Calculated properties

| compound | case | theory | remark | result |
|---|---|---|---|---|
| HF-induced splitting of GeH(SiH$_3$)$_2$-SiH$_3$ (SiGe model cluster) at its Ge–Si bond with H$_3$O⁺ as co-reactant under aqueous conditions | 3 extra explicit water molecules, etchant 1 M with components pre-complexed, dissociative route | LC-ωPBE-D3(BJ)/SMD//B3LYP-D4 | this method missed its lab check | Gibbs free energy of the reactant complex relative to the separated reactants at 25 °C 30.8 kJ/mol; Gibbs energy of the first transition state relative to the separated reactants (Ge-Si breaks and 2 H transfers, 25 °C) 192.1 kJ/mol; free energy of the bond-cleaved intermediate (no replacement group bound) with respect to the isolated reactants at 25 °C 152.6 kJ/mol; relative free energy of TS2 at 25 °C (Ge-F bond formation, separated reactants taken as zero) 163.6 kJ/mol; ΔG(separated reactants → product complex) at 25 °C 36.9 kJ/mol |
| clean Ge(100)-p(2×2) surface with asymmetric dimers | Hf atom (bonded to 4 N, and to 2 Ge of the surface) of intact adsorbed Hf(NMe2)4, at a coverage of 0.78/nm² | PBEsol ΔSCF on r2SCAN+rVV10 geometries | its lab check passed, but had no case like this; its calibration, in a metal, may not carry over; less sure, as electrons probably drifted into a level that the hole pulls down; less sure for a transition metal in a compound | BE(Hf 4f7/2) relative to E$_{vac}$ of the surface prior to adsorption (single-line experimental calibration) 20.66 eV |